First-principles data

ωB97X-D3(BJ) gives gaseous SiCl3I⁻ (doublet, anion of: trichloroiodosilane) a Hirshfeld charge q(Si) of 0.14 e, a least positive Hirshfeld partial charge among the chlorine atoms of -0.29 e, a highest q_Hirshfeld among the Cl atoms of -0.22 e, a Hirshfeld charge q(I) of -0.40 e, a Hirshfeld spin on Si of 0.42 and a minimum Hirshfeld spin population on any Cl atom of 0.04.